Simulation summary

Task: estimate the HSE06+D3 result for an ultrathin sheet of GaSe (gallium monoselenide) (bilayer, 180° twist, Se on top of Se).
Answer: a 3.769 angstrom, average nearest-neighbor distance ⟨dNN⟩ 2.453 angstrom, z_max − z_min of the atomic positions 13.49 angstrom and interlayer separation d (center to center) 8.741 angstrom

Task: estimate the r²SCAN result for Zr4CuZnGa2 (R-3m).
Answer: a 4.694 angstrom, unit-cell parameter c 23.02 angstrom, mass density 7.184 g/cc, average nearest-neighbor distance ⟨dNN⟩ 2.854 angstrom and average distance from Zr to its 8 nearest neighbors 2.875 angstrom

Q: What does r²SCAN give for cubic LuLa3O (Pm-3m, #221)?
A: The a is 5.163 angstrom, the mass density is 7.330 g/cc, the average nearest-neighbor distance ⟨dNN⟩ is 2.796 angstrom and the average distance from Lu to its 12 nearest neighbors is 3.651 angstrom.

Task: estimate the r²SCAN result for tetragonal MoPdNi2Ge2 (P4mm, #99).
Answer: a 3.609 angstrom, unit-cell parameter c 6.246 angstrom, mass density 9.492 g/cc, average nearest-neighbor distance ⟨dNN⟩ 2.424 angstrom and average distance from Ni to its 12 nearest neighbors 2.588 angstrom